First-principles data

r2SCAN meta-GGA gives La2Cu4AgAl3 (P-4m2) a Re εr at 633 nm wavelength of -6.9 and an imaginary part of the dielectric function at 633 nm of 13.
r2SCAN meta-GGA gives Hf2ZnAl (Amm2) a Re εr at 633 nm wavelength of 1.2 and an imaginary part of the dielectric function at 633 nm of 14.
r2SCAN meta-GGA gives Mg6Ag10Zn (P-31m) a Re εr at 633 nm wavelength of -15 and an imaginary part of the dielectric function at 633 nm of 9.3.
r2SCAN meta-GGA gives Sm2Mo2C3 (C2/m) a Re εr at 633 nm wavelength of 6.1 and an imaginary part of the dielectric function at 633 nm of 13.
r2SCAN meta-GGA gives CaMg2Ni2 (I4/mmm) a Re εr at 633 nm wavelength of -8.4 and an imaginary part of the dielectric function at 633 nm of 20.
r2SCAN meta-GGA gives ZrPdCu2 (Cmcm) a Re εr at 633 nm wavelength of 8.0 and an imaginary part of the dielectric function at 633 nm of 25.
r2SCAN meta-GGA predicts that TbNiGe3 (Cmmm) has a Re εr at 633 nm wavelength of 1.8 and an imaginary part of the dielectric function at 633 nm of 23.
r2SCAN meta-GGA predicts that Ba4InSn3 (Pmm2) has a Re εr at 633 nm wavelength of 8.3 and an imaginary part of the dielectric function at 633 nm of 15.